According to PBEsol ΔSCF on r2SCAN+rVV10 geometries, a surface Ru atom (bonded to 6 Al and 4 Ru, and to 2 C and Ru of the adsorbate; 0.3 Å above the adsorbate-free surface's top heavy atom; one of 2 alike) beside intact adsorbed (2,4-dimethylpentadienyl)(ethylcyclopentadienyl)ruthenium on bare RuAl(110) (coverage 1.00 per nm²) (remark: its lab check passed, but had no case like this; partly dissociated, with a bond stretched by over 18%) has a Ru 3d5/2 BE shift from the substrate signal of 0.53 eV.